DFT results

When SnNi2Pr2(101) surface (space group Immm) (half a layer of Ni termination above Pr) is calculated with r²SCAN, the outer atoms move out from slab middle (Ni) is -0.41 Å.
When MnBa2Si2O7(110) surface (space group C2/c) (O termination above O and BaSi) is calculated with r2SCAN+U, the outer atoms move out from slab middle (O) is -0.37 Å.